Relaxed structures from a DFT study of S on O's site in Ga2O3 (C2/m)

They can include metastable forms and reference structures, such as a clean host or a free molecule. Learned potentials proposed many of the starting structures, and made any amorphous part.

A periodic cell (Ga68O101S, charge +1, net moment 1 μB), relaxed in HSE06:
170
Lattice="-3.3507 -4.5598 -11.2842 -1.3888 -12.1593 5.641 -10.8679 6.0797 -5.6454" pbc="T T T"
Ga -13.518 -1.51 -15.262
Ga -13.52 1.527 -15.265
O -13.07 -4.55 -13.496
O -13.077 -1.509 -13.487
O -13.068 1.523 -13.49
Ga -10.176 -3.052 -12.942
Ga -10.182 -0.017 -12.944
O -9.182 -4.578 -12.67
O -9.189 -1.534 -12.652
Ga -13.417 -6.069 -12.337
Ga -13.404 -3.031 -12.339
Ga -13.4 0.009 -12.325
O -11.515 -6.074 -11.659
O -5.372 -4.555 -11.674
O -11.528 -3.035 -11.655
O -11.518 -0.006 -11.642
O -7.415 -6.074 -11.076
O -13.58 -7.594 -10.929
O -13.579 -4.563 -10.929
O -7.437 -3.056 -10.925
O -13.572 -1.52 -10.923
Ga -5.522 -6.037 -10.288
Ga -5.542 -3.018 -10.256
Ga -11.685 -10.653 -10.237
Ga -11.735 -7.625 -10.245
Ga -11.721 -4.55 -10.249
Ga -11.677 -1.522 -10.24
Ga -11.682 1.517 -10.236
O -9.829 -7.666 -9.995
Ga -8.924 -6.105 -10.047
O -9.807 -4.533 -9.966
O -3.641 -6.076 -9.908
O -9.765 -1.534 -9.901
O -9.776 1.511 -9.906
Ga -8.785 -9.139 -9.601
Ga -8.764 -3.049 -9.611
Ga -8.787 -0.007 -9.623
O -12.031 -12.168 -9.075
O -12.038 -9.138 -9.078
O -12.007 -6.086 -9.091
O -5.838 -4.535 -9.103
O -12.026 -3.042 -9.078
O -5.898 -1.515 -9.08
O -12.025 -0.005 -9.08
O -12.005 3.042 -9.081
O -5.956 -7.516 -9.025
S -7.906 -6.177 -8.071
O -8.315 -12.202 -7.851
O -8.323 0.023 -7.851
O -8.34 -9.201 -7.823
O -8.329 -3.016 -7.825
Ga -5.441 -13.677 -7.308
Ga -5.453 -10.637 -7.299
Ga -11.566 -9.143 -7.31
Ga -11.55 -6.094 -7.318
Ga -5.431 -4.534 -7.305
Ga -11.548 -3.05 -7.312
Ga -5.436 -1.505 -7.307
Ga -11.571 -0.006 -7.306
Ga -11.557 3.038 -7.304
Ga -5.413 -7.591 -7.234
O -10.52 -4.581 -7.057
O -4.457 -12.154 -7.021
O -10.58 -10.661 -7.005
O -4.452 -9.121 -7.016
O -10.556 -7.618 -7.04
O -4.453 -6.058 -6.989
O -4.443 -3.021 -7.011
O -10.576 -1.522 -7.01
O -10.586 1.514 -7.002
O -10.574 4.558 -7.017
Ga -8.671 -13.706 -6.686
Ga -8.667 -10.714 -6.685
Ga -2.526 -3.032 -6.698
Ga -8.664 -1.469 -6.692
Ga -8.672 1.532 -6.68
Ga -8.698 -7.762 -6.567
Ga -8.675 -4.421 -6.532
O -6.778 -13.687 -6.007
O -6.781 -10.653 -5.989
O -12.897 -9.121 -6.009
O -12.881 -6.077 -6.022
O -6.757 -4.51 -5.963
O -6.78 -1.503 -6.008
O -6.778 1.524 -6
O -6.756 -7.643 -5.932
O -8.832 -12.173 -5.278
O -8.82 -6.068 -5.301
O -2.694 -4.554 -5.278
O -2.678 -1.513 -5.305
O -8.845 0.021 -5.28
O -8.833 3.038 -5.273
O -8.835 -9.154 -5.231
O -8.837 -2.998 -5.239
Ga -6.94 -12.158 -4.589
Ga -13.057 -7.601 -4.608
Ga -6.929 -6.083 -4.555
Ga -6.908 -3.024 -4.576
Ga -6.94 0.017 -4.608
Ga -6.945 3.037 -4.586
Ga -6.921 -9.133 -4.548
O -5.023 -15.194 -4.283
O -5.032 -12.158 -4.27
O -5.017 -9.12 -4.252
O -11.141 -7.598 -4.295
O -5.024 -6.082 -4.254
O -11.137 -4.549 -4.302
O -5.012 -3.035 -4.264
O -11.171 -1.497 -4.27
O -5.028 0.003 -4.28
O -11.198 1.549 -4.244
Ga -4.048 -13.676 -3.981
Ga -4.042 -10.645 -3.975
Ga -4.027 -7.601 -3.966
Ga -10.169 -6.074 -3.982
Ga -4.033 -4.562 -3.985
Ga -10.197 -3.014 -3.954
Ga -4.024 -1.511 -4.027
Ga -10.189 0.026 -3.982
Ga -10.195 -9.13 -3.948
O -7.297 -1.507 -3.463
O -7.278 -10.645 -3.42
O -7.294 -7.597 -3.41
O -7.281 -4.551 -3.424
O -7.285 1.516 -3.432
O -3.526 -1.522 -2.273
O -3.567 -13.677 -2.216
O -3.569 -10.64 -2.209
O -9.72 -9.115 -2.189
O -3.576 -7.596 -2.194
O -9.72 -6.08 -2.212
O -3.573 -4.566 -2.207
O -9.712 -3.029 -2.198
O -3.574 1.519 -2.228
Ga -6.856 -1.514 -1.704
Ga -6.817 -10.636 -1.646
Ga -6.821 -7.595 -1.639
Ga -6.826 -4.549 -1.645
O -5.825 -12.155 -1.372
O -5.828 -9.115 -1.369
O -5.835 -6.069 -1.361
O -11.959 -4.552 -1.391
O -5.835 -3.017 -1.39
Ga -3.908 -12.158 -1.06
Ga -3.914 -9.123 -1.05
Ga -10.057 -4.563 -1.055
Ga -3.901 -3.032 -1.116
Ga -3.895 -0.004 -1.124
Ga -10.054 -7.593 -1.039
Ga -3.931 -6.082 -1.04
O -2.019 -9.127 -0.369
O -8.17 -7.6 -0.354
O -2.045 -6.073 -0.358
O -8.187 -4.573 -0.372
O -2.028 -3.038 -0.341
O -4.076 -10.639 0.353
O -4.085 -7.601 0.366
O -10.224 -6.084 0.358
O -4.094 -4.538 0.377
Ga -2.19 -10.635 1.033
Ga -2.226 -4.566 1.025
Ga -2.21 -7.593 1.052
O -6.422 -9.124 1.365
O -6.422 -6.094 1.377
Ga -5.426 -10.637 1.638
Ga -5.431 -7.611 1.662
O -2.516 -12.155 2.185
O -2.529 -9.119 2.197
O -2.559 -6.062 2.208
Ga -2.064 -12.157 3.958

A periodic cell (Ga68O101S, charge +3, net moment 1 μB), relaxed in HSE06:
170
Lattice="-3.3507 -4.5598 -11.2842 -1.3888 -12.1593 5.641 -10.8679 6.0797 -5.6454" pbc="T T T"
Ga -13.52 -1.511 -15.252
Ga -13.53 1.53 -15.27
O -13.055 -4.556 -13.498
O -13.057 -1.517 -13.487
O -13.054 1.529 -13.506
Ga -10.158 -3.031 -12.942
Ga -10.147 0.006 -12.946
O -9.194 -4.568 -12.639
O -9.171 -1.516 -12.65
Ga -13.426 -6.067 -12.325
Ga -13.356 -3.05 -12.341
Ga -13.335 0.021 -12.344
O -5.37 -4.513 -11.749
O -11.492 -0.009 -11.651
O -11.509 -6.07 -11.635
O -11.498 -3.043 -11.638
O -7.412 -6.063 -11.067
O -13.584 -7.591 -10.932
O -13.572 -4.559 -10.933
O -7.429 -3.056 -10.934
O -13.579 -1.531 -10.939
Ga -5.469 -5.92 -10.489
Ga -5.559 -2.981 -10.255
Ga -11.648 -1.538 -10.254
Ga -11.695 -10.648 -10.229
Ga -11.724 -7.614 -10.247
Ga -11.703 -4.564 -10.234
Ga -11.677 1.512 -10.248
Ga -8.87 -6.105 -9.974
O -9.791 -7.645 -9.944
O -3.685 -6.087 -9.873
O -9.76 -4.568 -9.853
O -9.743 -1.545 -9.891
O -9.783 1.492 -9.9
Ga -8.792 -9.156 -9.609
Ga -8.735 -3.05 -9.599
Ga -8.768 -0.013 -9.624
O -12.029 -12.154 -9.065
O -12.022 -9.125 -9.085
O -12.013 -6.088 -9.089
O -5.885 -4.562 -9.134
O -12.019 -3.049 -9.083
O -5.917 -1.506 -9.076
O -12.031 -0.026 -9.11
O -12.003 3.035 -9.087
S -6.519 -7.263 -8.639
O -7.852 -6.51 -8.284
O -8.293 -12.171 -7.856
O -8.303 -9.12 -7.815
O -8.3 -3.062 -7.811
O -8.326 0.019 -7.845
Ga -11.518 -0.037 -7.367
Ga -5.442 -13.664 -7.309
Ga -5.47 -10.621 -7.332
Ga -11.558 -9.126 -7.318
Ga -11.558 -6.088 -7.323
Ga -5.441 -4.544 -7.339
Ga -11.545 -3.062 -7.316
Ga -5.44 -1.514 -7.306
Ga -11.54 3.035 -7.324
O -10.525 -7.596 -7.079
O -10.506 -4.591 -7.069
O -4.466 -12.132 -7.046
O -10.548 -10.63 -7.017
O -4.421 -9.125 -7.032
O -4.397 -6.032 -6.974
O -4.457 -3.041 -7.029
O -10.549 -1.549 -7.018
O -10.599 1.502 -6.982
O -10.592 4.565 -6.994
Ga -8.659 -13.688 -6.7
Ga -8.646 -10.695 -6.674
Ga -5.251 -7.586 -6.678
Ga -2.532 -3.034 -6.708
Ga -8.646 -1.476 -6.695
Ga -8.671 1.527 -6.665
Ga -8.742 -7.748 -6.493
Ga -8.709 -4.4 -6.492
O -6.815 -4.626 -6.056
O -6.779 -13.675 -6.009
O -6.779 -10.617 -5.998
O -12.888 -9.118 -6.021
O -12.89 -6.082 -6.04
O -12.885 -3.065 -6.019
O -6.782 -1.524 -6
O -6.786 1.524 -5.986
O -6.847 -7.611 -5.813
O -8.862 -6.081 -5.37
O -8.82 -12.161 -5.282
O -2.679 -4.555 -5.285
O -2.688 -1.529 -5.313
O -8.847 0.02 -5.273
O -8.847 3.041 -5.262
O -8.856 -9.164 -5.206
O -8.829 -2.997 -5.214
Ga -6.938 -12.15 -4.594
Ga -13.069 -7.612 -4.632
Ga -6.917 -3.002 -4.571
Ga -6.944 0.025 -4.59
Ga -6.953 3.046 -4.572
Ga -6.973 -9.133 -4.463
Ga -6.963 -6.083 -4.509
O -5.047 -15.199 -4.289
O -5.04 -12.155 -4.286
O -5.03 -9.086 -4.306
O -11.149 -7.606 -4.312
O -5.02 -6.123 -4.293
O -11.137 -4.544 -4.316
O -5.026 -3.061 -4.289
O -11.179 -1.495 -4.28
O -5.032 -0.005 -4.272
O -11.226 1.554 -4.224
Ga -4.058 -13.677 -3.992
Ga -4.058 -10.634 -4.002
Ga -10.196 -6.078 -3.989
Ga -4.033 -4.582 -4.01
Ga -4.036 -1.527 -4.037
Ga -10.186 0.019 -3.977
Ga -10.227 -9.142 -3.929
Ga -3.976 -7.614 -3.926
Ga -10.207 -3.009 -3.937
O -7.284 -10.657 -3.399
O -7.346 -7.585 -3.354
O -7.283 -4.546 -3.443
O -7.289 -1.5 -3.448
O -7.284 1.526 -3.422
O -3.551 -1.533 -2.269
O -3.582 -13.685 -2.228
O -3.591 -10.64 -2.232
O -9.746 -9.117 -2.176
O -3.565 -7.622 -2.177
O -9.734 -6.076 -2.221
O -3.595 -4.58 -2.217
O -9.702 -3.019 -2.191
O -3.584 1.535 -2.244
Ga -6.841 -4.549 -1.651
Ga -6.861 -1.506 -1.686
Ga -6.821 -10.648 -1.622
Ga -6.835 -7.601 -1.599
O -5.833 -12.167 -1.365
O -5.834 -9.119 -1.378
O -5.845 -6.068 -1.37
O -11.952 -4.535 -1.402
O -5.85 -3.022 -1.38
Ga -3.927 0.019 -1.16
Ga -3.917 -12.166 -1.083
Ga -3.956 -6.112 -1.071
Ga -10.057 -4.553 -1.053
Ga -3.934 -3.04 -1.131
Ga -3.924 -9.151 -1.045
Ga -10.059 -7.588 -1.034
O -2.029 -6.136 -0.446
O -8.183 -4.567 -0.367
O -8.187 -7.595 -0.333
O -2.018 -3.047 -0.318
O -4.082 -10.645 0.337
O -4.081 -7.598 0.359
O -10.237 -6.082 0.356
O -4.06 -4.531 0.383
Ga -2.139 -4.732 0.805
Ga -2.194 -10.647 1.014
Ga -2.214 -7.647 1.048
O -6.423 -9.119 1.356
O -6.416 -6.097 1.374
Ga -5.434 -10.639 1.621
Ga -5.424 -7.617 1.661
O -2.516 -12.164 2.156
O -2.54 -9.139 2.196
O -2.547 -6.047 2.159
Ga -2.032 -12.135 3.906

A periodic cell (Ga68O101S, charge +4), relaxed in HSE06:
170
Lattice="-3.3507 -4.5598 -11.2842 -1.3888 -12.1593 5.641 -10.8679 6.0797 -5.6454" pbc="T T T"
Ga -13.547 -1.505 -15.25
Ga -13.527 1.531 -15.258
O -13.034 -4.567 -13.506
O -13.058 -1.526 -13.498
O -13.069 1.508 -13.496
Ga -10.164 -3.03 -12.942
Ga -10.123 0.019 -12.942
O -9.204 -4.575 -12.648
O -9.159 -1.517 -12.633
Ga -13.42 -6.071 -12.333
Ga -13.347 -3.061 -12.344
Ga -13.283 -0.019 -12.322
O -5.345 -4.481 -11.747
O -11.501 -3.035 -11.65
O -11.523 -6.091 -11.634
O -11.465 0.001 -11.646
O -7.411 -6.12 -11.117
O -13.608 -7.608 -10.924
O -13.574 -4.568 -10.94
O -13.531 -1.549 -10.918
Ga -5.367 -6.048 -10.773
O -7.355 -3.213 -10.819
Ga -5.513 -2.831 -10.471
Ga -11.653 1.507 -10.258
Ga -11.681 -10.627 -10.215
Ga -11.734 -7.608 -10.23
Ga -11.725 -4.556 -10.235
Ga -11.645 -1.547 -10.232
Ga -8.907 -6.056 -10.04
O -9.784 -7.605 -9.906
O -9.809 -4.519 -9.946
O -9.728 -1.542 -9.896
O -9.76 1.497 -9.9
O -3.745 -6.053 -9.829
Ga -8.746 -9.093 -9.572
Ga -8.752 -3.053 -9.575
Ga -8.752 -0.013 -9.626
O -12.007 -12.138 -9.057
O -12.032 -9.112 -9.069
O -12.028 -6.082 -9.09
O -12.024 -3.048 -9.078
O -5.904 -1.516 -9.136
O -12.018 -0.015 -9.104
O -11.997 3.034 -9.118
O -5.988 -7.285 -8.617
S -6.389 -5.768 -8.627
O -7.923 -5.789 -8.355
O -8.295 -12.105 -7.902
O -8.291 -9.052 -7.789
O -8.258 -3.056 -7.8
O -8.29 0.011 -7.85
Ga -11.524 -0.044 -7.353
Ga -11.487 2.997 -7.386
Ga -5.471 -10.654 -7.337
Ga -11.532 -9.108 -7.317
Ga -11.556 -6.08 -7.332
Ga -11.547 -3.056 -7.319
Ga -5.482 -1.544 -7.343
O -4.454 -12.147 -7.052
O -10.513 -7.574 -7.063
O -10.514 -4.581 -7.081
O -4.467 -3.081 -7.104
O -10.534 -10.615 -7.006
O -4.401 -9.188 -7.034
O -10.541 -1.551 -7.025
O -10.57 1.48 -6.994
O -10.629 4.558 -6.951
Ga -5.291 -7.667 -6.875
Ga -8.662 -13.604 -6.805
O -4.317 -6.132 -6.795
Ga -5.302 -4.623 -6.812
Ga -8.639 -10.642 -6.694
Ga -2.502 -3.041 -6.712
Ga -8.639 -1.477 -6.681
Ga -8.656 1.518 -6.667
Ga -8.727 -7.734 -6.468
Ga -8.719 -4.413 -6.519
O -6.793 -13.623 -6.12
O -12.9 -6.09 -6.057
O -6.78 -10.603 -6.001
O -12.876 -9.115 -6.034
O -6.774 -1.53 -5.997
O -6.785 1.537 -5.983
O -6.823 -7.547 -5.89
O -6.837 -4.568 -5.855
O -8.86 -6.074 -5.367
O -8.812 -12.167 -5.308
O -2.676 -4.539 -5.278
O -2.696 -1.54 -5.335
O -8.838 0.022 -5.275
O -8.833 -9.147 -5.191
O -8.846 -3 -5.221
O -8.861 3.064 -5.248
Ga -13.064 -7.611 -4.662
Ga -6.958 -12.09 -4.592
Ga -6.934 0.03 -4.597
Ga -6.953 3.058 -4.566
Ga -6.95 -9.111 -4.483
Ga -6.964 -6.07 -4.456
Ga -6.954 -3.016 -4.511
O -5.122 -15.23 -4.262
O -5.061 -12.155 -4.313
O -5.031 -9.08 -4.318
O -11.15 -7.605 -4.3
O -11.153 -4.548 -4.313
O -5.018 -3.076 -4.306
O -11.184 -1.495 -4.281
O -5.024 0.004 -4.273
O -5.024 -6.073 -4.225
O -11.227 1.549 -4.234
Ga -4.039 -1.525 -4.05
Ga -4.091 -13.682 -4.003
Ga -4.067 -10.633 -4.019
Ga -3.987 -7.593 -3.967
Ga -10.197 -6.073 -3.989
Ga -3.984 -4.569 -3.952
Ga -10.183 0.018 -3.98
Ga -10.21 -9.135 -3.923
Ga -10.215 -3.012 -3.947
O -7.295 -10.63 -3.401
O -7.337 -7.586 -3.364
O -7.338 -4.55 -3.367
O -7.292 -1.491 -3.446
O -7.268 1.535 -3.426
O -3.546 -1.534 -2.28
O -3.615 -13.702 -2.245
O -3.614 -10.657 -2.248
O -9.762 -9.107 -2.161
O -3.569 -7.626 -2.207
O -9.771 -6.082 -2.208
O -3.572 -4.584 -2.178
O -9.72 -3.028 -2.194
O -3.608 1.546 -2.228
Ga -6.884 -1.51 -1.685
Ga -6.824 -10.658 -1.624
Ga -6.832 -7.606 -1.598
Ga -6.848 -4.565 -1.603
O -5.861 -12.2 -1.394
O -5.84 -9.128 -1.38
O -11.965 -4.533 -1.378
O -5.869 -3.026 -1.378
O -5.838 -6.077 -1.347
Ga -3.958 0.011 -1.17
Ga -3.943 -12.177 -1.098
Ga -3.928 -9.155 -1.079
Ga -3.943 -6.135 -1.073
Ga -3.971 -3.057 -1.136
Ga -10.063 -7.588 -1.011
Ga -10.056 -4.55 -1.045
O -2.029 -9.147 -0.394
O -2.029 -6.13 -0.425
O -1.984 -3.104 -0.391
O -8.183 -7.582 -0.327
O -8.197 -4.565 -0.337
O -4.096 -10.654 0.319
O -4.083 -7.594 0.331
O -10.25 -6.079 0.372
O -4.032 -4.483 0.42
Ga -2.161 -4.73 0.873
Ga -2.203 -10.653 0.973
Ga -2.214 -7.644 1.02
O -6.416 -9.094 1.368
O -6.4 -6.029 1.381
Ga -5.433 -10.622 1.614
Ga -5.434 -7.567 1.613
O -2.53 -12.167 2.134
O -2.558 -9.147 2.155
O -2.567 -6.077 2.168
Ga -1.999 -12.133 3.856
Ga -2.055 -9.1 3.9

A periodic cell (Ga68O101S, charge +3, net moment 1 μB), relaxed in HSE06:
170
Lattice="-3.3507 -4.5598 -11.2842 -1.3888 -12.1593 5.641 -10.8679 6.0797 -5.6454" pbc="T T T"
Ga -13.515 1.522 -15.253
O -13.072 -4.547 -13.509
O -13.05 -1.522 -13.506
O -13.054 1.519 -13.491
Ga -10.171 -3.037 -12.96
Ga -10.123 0.01 -12.959
O -9.198 -4.569 -12.66
O -9.165 -1.526 -12.655
Ga -13.423 -6.066 -12.342
Ga -13.387 -3.041 -12.346
Ga -13.29 -0.01 -12.329
O -5.346 -4.535 -11.672
O -11.505 -3.044 -11.662
O -11.464 -0.003 -11.659
O -11.538 -6.085 -11.647
O -7.404 -6.134 -10.997
O -13.586 -4.552 -10.954
O -13.604 -7.606 -10.923
O -7.373 -3.122 -10.887
O -13.538 -1.549 -10.936
Ga -5.37 -6.137 -10.677
Ga -5.499 -2.864 -10.458
Ga -11.695 -4.565 -10.257
Ga -11.647 -1.554 -10.253
Ga -11.643 1.507 -10.266
Ga -11.687 -10.637 -10.223
Ga -11.718 -7.61 -10.232
O -9.776 -7.627 -9.935
O -3.679 -6.078 -9.87
O -9.766 -4.552 -9.95
O -9.731 -1.542 -9.913
O -9.744 1.504 -9.912
Ga -8.842 -6.093 -9.737
Ga -8.755 -9.121 -9.606
Ga -8.755 -3.055 -9.608
Ga -8.749 -0.015 -9.635
O -12.01 -12.157 -9.075
O -12.033 -9.121 -9.071
O -12.015 -6.081 -9.096
O -12.014 -3.057 -9.097
O -5.894 -1.535 -9.13
O -12.007 -0.021 -9.122
O -12.013 3.019 -9.112
O -6.031 -6.827 -8.792
S -6.451 -5.252 -8.617
O -8.302 -12.126 -7.891
O -8.368 -6.035 -7.884
O -8.291 -0.022 -7.857
O -8.256 -9.073 -7.843
O -8.246 -3.099 -7.834
Ga -5.468 -10.615 -7.358
Ga -11.499 -0.057 -7.379
Ga -11.478 2.99 -7.389
Ga -11.536 -9.114 -7.315
Ga -11.572 -6.087 -7.324
Ga -11.571 -3.058 -7.326
Ga -5.472 -1.525 -7.337
O -4.461 -12.119 -7.056
O -4.466 -9.083 -7.133
Ga -5.367 -7.54 -7.086
O -10.536 -10.624 -7.025
O -10.548 -7.587 -7.038
O -10.584 -4.57 -7.021
O -4.425 -3.021 -7.041
O -10.534 -1.568 -7.046
O -10.557 1.469 -7.008
O -10.616 4.547 -6.967
Ga -8.664 -13.635 -6.774
O -4.321 -6.083 -6.822
Ga -5.277 -4.555 -6.751
Ga -8.638 -10.621 -6.709
Ga -2.489 -3.029 -6.696
Ga -8.635 -1.53 -6.686
Ga -8.639 1.499 -6.695
Ga -8.674 -7.615 -6.629
Ga -8.729 -4.524 -6.59
O -6.773 -13.633 -6.099
O -6.772 -10.611 -6.023
O -12.876 -9.125 -6.022
O -6.794 -7.54 -5.952
O -12.911 -6.096 -6.034
O -6.773 -1.537 -6
O -6.775 1.52 -6.004
O -6.818 -4.551 -5.796
O -8.808 -12.166 -5.31
O -8.818 -9.105 -5.274
O -8.854 -6.075 -5.276
O -2.677 -4.548 -5.271
O -8.85 -3.032 -5.26
O -2.692 -1.536 -5.301
O -8.833 0.003 -5.283
O -8.838 3.04 -5.278
Ga -6.95 -12.105 -4.607
Ga -6.947 -9.106 -4.565
Ga -13.065 -7.612 -4.636
Ga -6.933 0.003 -4.603
Ga -6.936 3.041 -4.591
Ga -6.986 -6.062 -4.464
Ga -6.974 -3.041 -4.496
O -5.053 -12.165 -4.303
O -5.031 -9.107 -4.335
O -11.164 -7.613 -4.272
O -11.176 -4.56 -4.274
O -5.016 -3.081 -4.276
O -11.177 -1.51 -4.297
O -5.022 -0.017 -4.269
O -11.214 1.543 -4.259
O -5.101 -15.232 -4.241
O -5.03 -6.067 -4.224
Ga -4.075 -13.686 -3.988
Ga -4.061 -10.642 -4.013
Ga -10.164 -9.125 -3.978
Ga -4.022 -7.603 -4.007
Ga -10.202 -6.082 -3.973
Ga -10.203 -3.033 -3.973
Ga -4.033 -1.539 -4.005
Ga -10.178 0.003 -3.994
Ga -10.155 3.036 -3.984
Ga -3.981 -4.574 -3.934
O -7.296 -10.625 -3.437
O -7.309 -7.604 -3.395
O -7.294 -1.506 -3.43
O -7.272 1.521 -3.445
O -7.356 -4.555 -3.337
O -3.589 -13.69 -2.229
O -3.602 -10.662 -2.241
O -9.746 -9.121 -2.195
O -3.583 -7.641 -2.239
O -9.768 -6.085 -2.193
O -3.572 -4.585 -2.162
O -9.746 -3.03 -2.202
O -3.56 -1.543 -2.22
O -3.588 1.517 -2.214
Ga -6.826 -10.65 -1.66
Ga -6.858 -1.517 -1.658
Ga -6.829 -7.613 -1.626
Ga -6.845 -4.571 -1.592
O -5.854 -12.181 -1.402
O -5.838 -9.131 -1.384
O -11.981 -4.539 -1.357
O -5.862 -3.039 -1.373
O -5.838 -6.086 -1.349
Ga -3.942 -12.174 -1.075
Ga -3.932 -9.158 -1.082
Ga -3.943 -6.154 -1.102
Ga -3.983 -3.063 -1.077
Ga -3.964 -0.002 -1.103
Ga -10.056 -7.604 -1.031
Ga -10.063 -4.553 -1.043
O -2.017 -6.167 -0.464
O -2.045 -9.144 -0.39
O -1.97 -3.14 -0.391
O -8.176 -7.596 -0.348
O -8.199 -4.566 -0.333
O -4.097 -10.658 0.33
O -4.085 -7.598 0.324
O -10.24 -6.086 0.371
O -4.018 -4.504 0.412
Ga -2.134 -4.778 0.812
Ga -2.209 -10.665 0.995
Ga -2.21 -7.667 1.012
O -6.408 -9.118 1.366
O -6.406 -6.06 1.366
Ga -5.429 -10.647 1.636
Ga -5.429 -7.59 1.621
O -2.547 -6.087 2.138
O -2.547 -12.174 2.169
O -2.563 -9.148 2.167
Ga -2.025 -12.144 3.9
Ga -2.049 -9.089 3.91

A periodic cell (Ga68O101S, charge +4), relaxed in HSE06:
170
Lattice="-3.3507 -4.5598 -11.2842 -1.3888 -12.1593 5.641 -10.8679 6.0797 -5.6454" pbc="T T T"
Ga -13.522 -1.517 -15.251
Ga -13.551 1.516 -15.265
O -13.07 -4.551 -13.49
O -13.065 -1.522 -13.488
O -13.068 1.512 -13.508
Ga -10.155 -3.028 -12.927
Ga -10.129 0.012 -12.94
O -9.189 -4.569 -12.624
O -9.157 -1.512 -12.633
Ga -13.358 0.006 -12.35
Ga -13.434 -6.059 -12.325
Ga -13.376 -3.045 -12.338
O -5.372 -4.508 -11.762
O -11.483 0.002 -11.663
O -11.521 -6.066 -11.633
O -11.503 -3.04 -11.636
O -7.388 -6.089 -11.034
O -13.592 -7.592 -10.925
O -13.578 -4.556 -10.932
O -7.428 -3.068 -10.928
O -13.573 -1.523 -10.946
Ga -5.462 -5.916 -10.521
Ga -11.732 -7.595 -10.25
Ga -11.656 -1.543 -10.257
Ga -11.677 1.504 -10.264
Ga -11.714 -10.646 -10.219
Ga -11.704 -4.557 -10.236
Ga -5.567 -3.01 -10.24
O -9.787 -7.604 -9.974
Ga -8.838 -9.144 -9.897
Ga -8.836 -6.065 -9.908
O -3.7 -6.104 -9.878
O -9.765 -4.549 -9.854
O -9.755 -1.549 -9.883
O -9.768 1.487 -9.926
Ga -8.736 -3.042 -9.59
Ga -8.802 -0.027 -9.567
O -5.895 -4.622 -9.151
O -12.015 -12.146 -9.052
O -12.004 -9.112 -9.08
O -12.008 -6.084 -9.084
O -12.026 -3.05 -9.078
O -12.015 -0.024 -9.119
O -11.976 3.034 -9.1
O -5.914 -1.542 -9.049
S -6.956 -7.602 -8.52
O -7.926 -8.808 -8.166
O -7.924 -6.394 -8.174
O -8.294 -12.156 -7.809
O -8.283 -3.045 -7.807
O -8.318 0.026 -7.814
Ga -5.482 -10.631 -7.351
Ga -5.476 -4.569 -7.352
Ga -11.502 -0.041 -7.377
Ga -5.456 -13.663 -7.308
Ga -11.546 -9.121 -7.32
Ga -11.544 -6.084 -7.326
Ga -11.541 -3.064 -7.315
Ga -5.437 -1.537 -7.277
Ga -11.531 3.034 -7.331
O -10.469 -7.603 -7.116
O -10.491 -4.592 -7.058
O -4.483 -12.131 -7.041
O -10.483 -10.607 -7.05
O -4.455 -9.127 -7.029
O -4.449 -6.072 -7.02
O -4.471 -3.075 -7.03
O -10.54 -1.553 -7.018
O -10.59 1.504 -6.989
O -10.59 4.568 -6.999
Ga -5.347 -7.599 -6.791
Ga -8.648 -13.732 -6.696
Ga -2.542 -3.049 -6.717
Ga -8.644 -1.471 -6.667
Ga -8.666 1.535 -6.639
Ga -8.689 -10.821 -6.49
Ga -8.697 -4.373 -6.492
Ga -8.82 -7.601 -6.284
O -6.786 -13.672 -5.992
O -6.828 -10.572 -6.036
O -12.872 -9.123 -6.032
O -12.876 -6.098 -6.049
O -6.825 -4.623 -6.039
O -6.779 -1.519 -5.979
O -6.778 1.533 -5.973
O -6.897 -7.597 -5.793
O -8.882 -9.179 -5.255
O -8.885 -6.014 -5.267
O -2.68 -4.564 -5.308
O -2.684 -1.54 -5.318
O -8.839 0.028 -5.257
O -8.841 3.049 -5.255
O -8.822 -12.21 -5.201
O -8.831 -2.979 -5.205
Ga -13.063 -7.613 -4.648
Ga -6.917 -2.984 -4.558
Ga -6.938 0.032 -4.57
Ga -6.935 3.052 -4.56
Ga -6.929 -12.196 -4.536
Ga -6.949 -9.134 -4.457
Ga -6.943 -6.062 -4.475
O -5.059 -15.211 -4.289
O -5.043 -12.158 -4.29
O -5.032 -9.097 -4.308
O -11.12 -7.598 -4.342
O -5.023 -6.114 -4.295
O -11.16 -4.52 -4.299
O -5.026 -3.05 -4.289
O -11.186 -1.49 -4.275
O -5.025 -0.002 -4.268
O -11.214 1.546 -4.232
Ga -4.07 -13.69 -3.991
Ga -4.054 -10.639 -3.997
Ga -3.989 -7.614 -3.955
Ga -4.033 -4.573 -4.038
Ga -4.03 -1.522 -4.037
Ga -10.183 0.016 -3.97
Ga -10.243 -9.146 -3.907
Ga -10.244 -6.045 -3.919
Ga -10.208 -2.997 -3.928
O -7.286 -10.661 -3.408
O -7.29 -4.528 -3.436
O -7.287 -1.49 -3.428
O -7.27 1.538 -3.41
O -7.346 -7.591 -3.349
O -3.564 -4.577 -2.263
O -3.543 -1.535 -2.266
O -3.593 -13.699 -2.229
O -3.594 -10.649 -2.23
O -9.739 -9.113 -2.169
O -3.578 -7.632 -2.2
O -9.736 -6.067 -2.18
O -9.707 -3.017 -2.181
O -3.574 1.521 -2.246
Ga -6.857 -4.544 -1.658
Ga -6.857 -1.507 -1.666
Ga -6.824 -10.655 -1.619
Ga -6.834 -7.602 -1.587
O -5.836 -12.177 -1.371
O -5.838 -9.125 -1.376
O -5.851 -6.06 -1.36
O -11.96 -4.53 -1.4
O -5.846 -3.031 -1.379
Ga -3.928 -3.051 -1.162
Ga -3.929 0.007 -1.155
Ga -3.916 -12.175 -1.086
Ga -3.928 -9.153 -1.051
Ga -3.938 -6.112 -1.123
Ga -10.061 -7.589 -1.009
Ga -10.069 -4.54 -1.027
O -2.016 -6.148 -0.468
O -2.021 -9.145 -0.378
O -8.182 -7.588 -0.317
O -8.176 -4.564 -0.349
O -2.008 -3.049 -0.306
O -4.079 -10.655 0.333
O -4.041 -4.567 0.254
O -4.082 -7.594 0.355
O -10.244 -6.08 0.376
Ga -2.106 -4.737 0.771
Ga -2.206 -10.637 1.015
Ga -2.216 -7.646 1.032
O -6.404 -9.104 1.378
O -6.415 -6.1 1.422
Ga -5.428 -10.636 1.619
Ga -5.39 -7.613 1.691
O -2.499 -12.169 2.146
O -2.552 -6.028 2.134
O -2.568 -9.127 2.199
Ga -2.033 -12.132 3.9
